Simulation summary

Formula, Symmetry, Theory, Result
Ti₃C₂Bi, "P6₃/mmc, No. 194", DFT (r2SCAN), mean Ti Bader volume 9.4 Å^3; mean C Bader volume 13.9 Å^3; mean Bi Bader volume 27.6 Å^3
BaTe₂ (barium ditelluride), "Pnma, No. 62", r²SCAN+rVV10, mean Ba Bader volume 27.7 Å^3; mean Te Bader volume 40.8 Å^3
Mg₇Al, "P6̄m2, No. 187", DFT (r2SCAN), mean Mg Bader volume 12.1 Å^3; mean Al Bader volume 53.3 Å^3
LaRuIn, "C2/m, No. 12", DFT (r2SCAN), mean La Bader volume 22.9 Å^3; mean Ru Bader volume 23.6 Å^3; mean In Bader volume 24.6 Å^3
Ba₃Pd₆Sb₂As, "P3̄m1, No. 164", r²SCAN+rVV10, mean Ba Bader volume 27.9 Å^3; mean Pd Bader volume 22.1 Å^3; mean Sb Bader volume 38.0 Å^3; mean As Bader volume 16.3 Å^3
La3Ni2Ga3, P-62m, DFT (r2SCAN), mean La Bader volume 22.6 Å^3; mean Ni Bader volume 18.8 Å^3; mean Ga Bader volume 24.4 Å^3
Rh₅IrIn₆, "P2/m, No. 10", DFT (r2SCAN), mean Rh Bader volume 17.9 Å^3; mean Ir Bader volume 20.4 Å^3; mean In Bader volume 14.7 Å^3
W₅RhIr₄, "P4/mmm, No. 123", DFT (r2SCAN), mean W Bader volume 13.3 Å^3; mean Rh Bader volume 15.4 Å^3; mean Ir Bader volume 16.6 Å^3
La₅Cu₂Ag₅, "C2/m, No. 12", DFT (r2SCAN), mean La Bader volume 25.0 Å^3; mean Cu Bader volume 20.1 Å^3; mean Ag Bader volume 29.0 Å^3
Ti₄MoCu, "P4/mmm, No. 123", DFT (r2SCAN), mean Ti Bader volume 13.3 Å^3; mean Mo Bader volume 22.0 Å^3; mean Cu Bader volume 19.2 Å^3
Co₂GaGe₂, "P3̄m1, No. 164", DFT (r2SCAN), mean Co Bader volume 11.9 Å^3; mean Ga Bader volume 12.8 Å^3; mean Ge Bader volume 15.2 Å^3
Mg2Si, Fm-3m, DFT (r2SCAN), mean Mg Bader volume 7.1 Å^3; mean Si Bader volume 49.4 Å^3
LaYRh₂B₂N₂, "P4mm, No. 99", DFT (r2SCAN), mean La Bader volume 18.4 Å^3; mean Y Bader volume 14.3 Å^3; mean Rh Bader volume 16.1 Å^3; mean B Bader volume 5.5 Å^3; mean N Bader volume 15.6 Å^3
Mg2PuN3, Pnma, DFT (r2SCAN), mean Mg Bader volume 5.0 Å^3; mean Pu Bader volume 15.2 Å^3; mean N Bader volume 15.4 Å^3
PtHg2, P4/mmm, DFT (r2SCAN), mean Pt Bader volume 19.3 Å^3; mean Hg Bader volume 23.9 Å^3
Tl₂PmTbS₄, "P2/m, No. 10", r²SCAN+rVV10, mean Tl Bader volume 29.8 Å^3; mean Pm Bader volume 18.3 Å^3; mean Tb Bader volume 16.3 Å^3; mean S Bader volume 29.6 Å^3
Ba₂Bi₂O₅, "P4/mmm, No. 123", DFT (r2SCAN), mean Ba Bader volume 24.5 Å^3; mean Bi Bader volume 18.5 Å^3; mean O Bader volume 15.3 Å^3
Sc2InN, Cmcm, DFT (r2SCAN), mean Sc Bader volume 11.7 Å^3; mean In Bader volume 29.1 Å^3; mean N Bader volume 15.1 Å^3
Cr₆Rh₅Ir, "Immm, No. 71", DFT (r2SCAN), mean Cr Bader volume 10.3 Å^3; mean Rh Bader volume 16.6 Å^3; mean Ir Bader volume 18.6 Å^3
MgCd(AsO₄)F, "C2/c, No. 15", DFT (r2SCAN), mean Mg Bader volume 4.5 Å^3; mean Cd Bader volume 14.6 Å^3; mean As Bader volume 7.5 Å^3; mean O Bader volume 14.1 Å^3; mean F Bader volume 12.6 Å^3
Sr₄Ir₂Ga₃, "C2/m, No. 12", DFT (r2SCAN), mean Sr Bader volume 23.4 Å^3; mean Ir Bader volume 30.4 Å^3; mean Ga Bader volume 28.6 Å^3
MgPd₄PtAs, "P4/mmm, No. 123", DFT (r2SCAN), mean Mg Bader volume 5.3 Å^3; mean Pd Bader volume 17.4 Å^3; mean Pt Bader volume 21.2 Å^3; mean As Bader volume 14.1 Å^3
RhCu3Zn6, P21/m, DFT (r2SCAN), mean Rh Bader volume 16.9 Å^3; mean Cu Bader volume 12.9 Å^3; mean Zn Bader volume 12.3 Å^3
Ca₃Ni₈Zn, "R3m, No. 160", DFT (r2SCAN), mean Ca Bader volume 12.0 Å^3; mean Ni Bader volume 14.9 Å^3; mean Zn Bader volume 14.9 Å^3
Sc₃Ti₂TaN₆, "C2/m, No. 12", DFT (r2SCAN), mean Sc Bader volume 8.6 Å^3; mean Ti Bader volume 8.0 Å^3; mean Ta Bader volume 10.5 Å^3; mean N Bader volume 12.3 Å^3
Sc₃ZrSn₂, "Cmmm, No. 65", DFT (r2SCAN), mean Sc Bader volume 13.8 Å^3; mean Zr Bader volume 24.5 Å^3; mean Sn Bader volume 35.8 Å^3
Hg3Te2Cl2, I213, r²SCAN+rVV10, mean Hg Bader volume 25.1 Å^3; mean Te Bader volume 34.7 Å^3; mean Cl Bader volume 28.6 Å^3
ordered TlI₀.₈Cl₀.₂, "I4, No. 79", r²SCAN+rVV10, mean Tl Bader volume 33.6 Å^3; mean I Bader volume 49.0 Å^3; mean Cl Bader volume 33.7 Å^3
BaLaAuS₃, "Cmcm, No. 63", r²SCAN+rVV10, mean Ba Bader volume 26.3 Å^3; mean La Bader volume 20.3 Å^3; mean Au Bader volume 22.7 Å^3; mean S Bader volume 28.1 Å^3
Ba₃SiO₃(PO₄)(OH), "C2, No. 5", DFT (r2SCAN), mean Ba Bader volume 22.9 Å^3; mean H Bader volume 1.4 Å^3; mean Si Bader volume 2.9 Å^3; mean P Bader volume 2.8 Å^3; mean O Bader volume 15.3 Å^3
Nb₄NiP, "P4/mcc, No. 124", DFT (r2SCAN), mean Nb Bader volume 15.8 Å^3; mean Ni Bader volume 14.4 Å^3; mean P Bader volume 15.9 Å^3
K₄SnSe₄, "Pnma, No. 62", r²SCAN+rVV10, mean K Bader volume 23.3 Å^3; mean Sn Bader volume 20.3 Å^3; mean Se Bader volume 45.9 Å^3